Calculations on CsRbUCl6 [P-31c, #163] with r2SCAN+U yield a d_NN(U–Cl) of 2.64 Å, a d_NN(Rb–Cl) of 3.34 Å and a d_NN(Cs–Cl) of 3.52 Å.
With r2SCAN, we obtain for NiPd3Zn4 [I4/mmm, #139] an unscreened plasma frequency of 6.63 eV, an RMS Fermi velocity of 8.35 ×10⁵ m/s, a ρλ of 9.87 ×10⁻¹⁶ Ω m², a minimum plasma energy ħω_p of 5.41 eV, a ħω_p (max) of 7.16 eV and a ρλ along the most favorable axis of 8.11 ×10⁻¹⁶ Ω m².